First-principles data

ordered Fe3Ge0.5Si0.5(101) [P4/mmm], terminated by a half-occupied layer of Fe over 2 Fe and GeSi by r²SCAN -> E_vac − EF 3.96 eV
Y5Mg4Pd(001) [P4/mmm], terminated by Mg over Y, Mg, Y and Pd by r²SCAN -> E_vac − EF 3.42 eV
La-4310(103) [I4/mmm], terminated by NiO over O by r²SCAN -> E_vac − EF 3.62 eV
La3Ni4P4O2(1114) [I4/mmm], terminated by Ni2P (out of LaNi2P) over P, La (out of LaO2), Ni2P (out of LaNi2P) and P by r²SCAN -> E_vac − EF 3.91 eV
TmNi4Au(111) [F-43m], terminated by 3 Ni over Tm by r²SCAN -> E_vac − EF 4.80 eV
ScMn6Ge6 [P6/mmm], (0001) surface, ending in 2 Ge over Ge by r²SCAN -> E_vac − EF 5.04 eV
HfZr3N(001) [Pmn2_1], terminated by HfZr3 over N by r²SCAN -> E_vac − EF 4.31 eV
Nb3MoO8(100) [Cm], terminated by a half-occupied layer of O over O and Nb by r²SCAN -> E_vac − EF 5.66 eV
Y3CuAl3(001) [C2/m], terminated by Y over Cu by r²SCAN -> E_vac − EF 3.18 eV
LaZn2InAl(101) [I-4m2], terminated by a half-occupied layer of La over Al by r²SCAN -> E_vac − EF 3.15 eV
Mn2B3(010) [Cmcm], terminated by Mn over B by r²SCAN -> E_vac − EF 3.83 eV
MoRu3(100) [Pmmn], terminated by MoRu3 over MoRu3 by r²SCAN -> E_vac − EF 4.61 eV
CeRhSi3(100) [I4mm], terminated by CeRhSi3 over CeRhSi3 by r²SCAN -> E_vac − EF 3.89 eV
YNiIn(10-10) [P-62m], terminated by Y over Ni by r²SCAN -> E_vac − EF 3.32 eV
SrLaI4(110) [C2/c], terminated by SrI over I by r²SCAN+rVV10 -> E_vac − EF 2.31 eV
Mo2IrB2 [Pnnm], (010) surface, ending in B over Ir by r²SCAN -> E_vac − EF 5.19 eV
kesterite-type copper zinc tin selenide(001), terminated by CuSn over 2 Se by r²SCAN -> E_vac − EF 3.77 eV
Tb2Ni2Zn [Immm], (001) surface, ending in Tb over Ni2Zn by r²SCAN -> E_vac − EF 2.59 eV
DyRh2Ge2 [I4/mmm], (001) surface, ending in Ge over 2 Rh by r²SCAN -> E_vac − EF 4.57 eV
Si7C(110) [P-43m], terminated by Si over 2 Si by r²SCAN -> E_vac − EF 4.90 eV
NdFe4Al8(101) [I4/mmm], terminated by Al over Fe2Al2 by r²SCAN -> E_vac − EF 4.29 eV
Sr2AuGa7(001) [P4mm], terminated by Sr over Ga by r²SCAN -> E_vac − EF 2.11 eV
Nb2RuPtSn2(001) [I-42d], terminated by Nb2Sn2 over RuPt by r²SCAN -> E_vac − EF 4.19 eV
CaHg2 [P6/mmm], (0001) surface, ending in 2 Hg over Ca by r²SCAN -> E_vac − EF 3.99 eV
Sc5As4Te [Immm], (001) surface, ending in half a plane of ScTe over As by r²SCAN -> E_vac − EF 3.52 eV
Co3Ni(110) [Pm-3m], terminated by 2 Co over CoNi by r²SCAN -> E_vac − EF 4.41 eV
SmPdSn(001) [Pnma], terminated by Sm over PdSn by r²SCAN -> E_vac − EF 3.16 eV
MgBeSn2P4(112) [I-4], terminated by 2 P (out of 3 P) over MgBeSn2 by r²SCAN -> E_vac − EF 5.18 eV
MgAl7(111) [Fm-3m], terminated by 4 Al over MgAl3 by r²SCAN -> E_vac − EF 4.07 eV
BiPd2O4(01-1) [P-1], terminated by O over O and Bi by r²SCAN -> E_vac − EF 4.91 eV
BaPdAs2(001) [Cmcm], terminated by BaPdAs2 over BaPdAs2 by r²SCAN -> E_vac − EF 3.43 eV
δ′-LiAl3(100) [Pm-3m], terminated by LiAl over 2 Al by r²SCAN -> E_vac − EF 3.98 eV